Simulation summary

Crystal & Space group & Case & Theory & Remark & Result & lab value \\
\hline
ordered In$_{0.5}$AlGa$_{0.5}$O$_{3}$ & No. 146 & - & SevenNet-l3i5 (machine-learned potential) & - & formation energy -2.30 eV per atom & - \\
HfSnSe$_{4}$ & No. 164 & Sb$_\text{Sn}$ center, 1 in every 4 substituted & PBE+rVV10L & doubtful: it includes the strain energy of another functional's geometry & substitutional energy 0.76 eV & - \\
BaTiO$_{3}$ & No. 221 & Sn$_\text{Ti}$ center, 1 in every 8 substituted & DFT-LDA & - & substitutional energy 4.67 eV & - \\
BaLi$_{2}$GeS$_{4}$(100) & No. 121 & 6.7 Å slab & r2SCAN+D3(BJ) & - & ionization potential (IP) 6.39 eV & - \\
FeCoPt$_{2}$(110) & No. 47 & 8.8 Å slab & GGA-PBE & doubtful & electronic density of states near the Fermi level (within about 0.2 eV) 0.962 states/eV per atom; spin polarization around the Fermi energy -55.63 %; maximum local spin moment 3.120 Bohr magnetons & - \\
YScN$_{2}$(110) & No. 123 & 7.0 Å slab & HSE & - & calculated minimum direct band gap 1.103 eV & - \\
TiIn(11$\bar{2}$0) & No. 187 & 4.6 Å slab & GGA-PBE & - & calculated VBM–CBM gap 0.00 eV & - \\
PbSb2Te4 & R-3m & - & rev-vdW-DF2 & - & cell volume per atom 33.2 Å³/atom & - \\
MgSnIBr5 & - & sheet & GGA-PBE & doubtful: the cell and its end members may not have kept one structure & mixing energy relative to isostructural MgSnBr$_{6}$ and MgSnI$_{6}$ sheets 1.918 meV per atom & - \\
NbWS$_{4}$ & No. 187 & Cl$_\text{S}$ center (next to 3 Nb), 1 in every 16 substituted & GFN1-xTB (tight binding) & - & electronic density of states near the Fermi level (within about 0.4 eV) 0.420 states/eV per atom & - \\
LaPd$_{2}$Ga$_{3}$ & No. 191 & - & GGA-PBEsol & - & electronic density of states near the Fermi level (within about 0.4 eV) 0.426 states/eV per atom & - \\
ordered In$_{0.5}$Ga$_{0.25}$Al$_{0.25}$Sb$_{0.75}$As$_{0.25}$ & No. 38 & - & GGA-PBEsol & - & formation energy -0.12 eV per atom & - \\
ScAlPAs & Pmn21 & (100) surface, 6.1 Å film & GGA-PBE & - & ionization potential (IP) 4.72 eV & - \\
Ga$_{3}$TeSe$_{2}$ & No. 8 & sheet, 1 ML & PBE+D3(BJ) & - & cleaving energy 0.30 J m⁻² & - \\
MgTi$_{2}$O$_{4}$ & No. 63 & - & GGA-PBE & - & formation energy -2.80 eV per atom & - \\
tetragonal SrHfO3 & I4/mcm & (100) surface, 11.6 Å film & GGA-PBEsol & doubtful: it includes the strain energy of another functional's geometry & surface energy 1.30 J m⁻² & - \\
Co$_{2}$Ni$_{2}$Cu & No. 166 & - & MACE-MPA-0 (machine-learned potential) & - & lowest ω$_{opt}$(Γ) (< 0 if imaginary) 84.46 cm-1 & - \\
WTiO4 & P21/c & (001) surface, 9.9 Å film & optB88-vdW & - & electron affinity χ 5.04 eV & - \\
ordered In$_{0.5}$Ga$_{0.5}$Se$_{0.5}$Te$_{0.5}$ & No. 160 & Br$_\text{Se}$ center, ε$_{biaxial}$ = -2.4%, strain plane (0001) in the ordered-cell basis, doping level 1/7 & MACE-MPA-0+D3(BJ) (machine-learned potential) & - & substitutional energy -0.21 eV & - \\
2H-WTe$_{2}$ & - & sheet, N = 2 layers & rev-vdW-DF2 & - & average nearest-neighbour interatomic distance 2.742 Å; geometric thickness (center to center of the outermost atoms) 10.72 Å; avg. interlayer spacing 7.072 Å & - \\
rock-salt CaSe(001) & - & 11.8 Å slab & r²SCAN & - & average nearest-neighbour interatomic distance 2.938 Å; extent of the slab's atomic coordinates along the surface normal 9.014 Å; min. internuclear distance 2.903 Å & - \\
ScCu$_{3}$(100) & No. 139 & 7.9 Å slab & PET-OMat-S (machine-learned potential) & - & surface energy 1.35 J m⁻² & - \\
Hf3TiN4 & Pm-3m & neutral H interstitial, 32-atom cell & GGA-PBEsol & - & electronic density of states near the Fermi level (within about 0.4 eV) 0.351 states/eV per atom & - \\
alpha-MoB(110) & - & 4.4 Å slab & r²SCAN & - & electronic density of states near the Fermi level (within about 0.4 eV) 0.458 states/eV per atom & - \\
RbGa$_{3}$ & No. 22 & Sn$_\text{Ga}$ center (4-fold site), 1 in every 18 substituted & PBE+D3 & doubtful: it includes the strain energy of another functional's geometry & substitutional energy 0.46 eV & - \\
ordered Sn$_{0.25}$Ge$_{0.25}$Si$_{0.5}$O$_{2}$ & No. 5 & - & r²SCAN & - & electron effective mass m* 0.60 m_0 & - \\
bcc In(001) & - & 11.2 Å slab & PET-OMat-S (machine-learned potential) & - & surface energy 0.40 J m⁻² & In (I4/mmm): mean surface energy = 0.63 J/m² (generally measured just below melting point) \\
InAlO$_{3}$ & No. 12 & - & DFT-LDA & - & formation energy -2.58 eV per atom & - \\
AlSb & No. 36 & with +0.5% equibiaxial strain applied parallel to (11$\bar{2}$0) & r²SCAN & - & calculated widest gap in the density of states around E$_{F}$ 1.401 eV; calculated highest occupied to lowest unoccupied eigenvalue gap 1.401 eV & unstrained AlSb (F-43m): band gap = 1.6 eV (300 K) \\
alpha-quartz GeO$_{2}$ & No. 152 & - & GGA-PBE & - & calculated VBM–CBM gap 3.09 eV & band gap = 6.6 eV (hexagonal, quartz type) \\
Sc$_{2}$O$_{3}$(100) & No. 12 & 11.3 Å slab & PW91 & - & electron affinity χ 2.78 eV & - \\
ordered CsBr$_{0.5}$I$_{0.5}$ & No. 123 & - & MACE-MPA-0 (machine-learned potential) & - & modulus of rigidity (Hill average) 5.39 GPa; VRH-averaged elastic modulus E 13.90 GPa; c$_{11}$ 22.58 GPa; c$_{12}$ 4.65 GPa; c$_{13}$ 5.10 GPa; c$_{33}$ 24.31 GPa & - \\